formula, system, functional, remark, result
an isolated pair of neutral V and Kr atoms, "lowest electronic state found, the interaction energy over the bare nuclei's repulsion", scalar-relativistic r²SCAN, not checked against measurements; r2SCAN's free V atom has a configuration that isn't the lowest in CCSD(T), screening function at an interatomic distance of 2.6 Å 2.65e-05; screening function at an interatomic distance of 2.8 Å 6.94e-06; screening function at an interatomic distance of 3 Å -1.55e-06
the gas-phase dissociative ionization e⁻ + SbH2(NCO) → SbH(NCO) + H⁺ + 2 e⁻, -, B2GP-PLYP-D3(BJ)//ωB97X-D3(BJ), not checked against measurements, thermochemical reaction threshold ΔE(0 K) 16.19 eV